Calculated properties

PtLaGeSi (P2<sub>1</sub>/m), (010) surface, 13.0 Å thick
functional: hybrid DFT (HSE06)
calculated E<sub>g</sub>: 0.0 eV

Cd4SSe3 (Pm), neutral Se-on-S antisite (site 1 of 2), 32-atom cell, from the pure elements
functional: DFT (r2SCAN)
formation energy E<sub>f</sub>: 0.1 eV

Al<sub>2</sub>Ir<sub>3</sub>Mn (P4/mmm), neutral missing Al atom, 24-atom host supercell
functional: PBEsol+DMFT
largest local d moment surviving at long times in the paramagnet: 3.794 Bohr magnetons
max. instantaneous d moment: 3.933 Bohr magnetons

Bi<sub>2</sub>FeZr<sub>3</sub>Sc<sub>3</sub> (P-62m)
functional: PET-OMat-S (machine-learned potential)
B<sub>0</sub>: 80 GPa